Sn3SiO8 (P2/m) / PBEsol / mean atomic volume 11.1 Å^3/atom
GeLuNbO8Si (I-4m2, #119) / LDA / mean atomic volume 10.9 Å^3/atom
TaNbN2 (P-6m2), at 3 GPa / vdW-DF-C09 / mean atomic volume 10.5 Å^3/atom
GeSi2 (C2/m, #12) / GFN1-xTB (tight binding) / mean atomic volume 22.7 Å^3/atom